Computed values

- isolated system of one neutral vanadium atom and one neutral tellurium atom, collision treated classically, repulsive wall only, lowest state found, as a function of relative translational energy: scalar-relativistic r²SCAN (remark: not checked against measurements) momentum-transfer cross section (at 100 eV) 4.67 Å², momentum-transfer cross section (at 300 eV) 2.87 Å², momentum-transfer cross section (at 1000 eV) 1.47 Å², momentum-transfer cross section (at 3000 eV) 0.762 Å²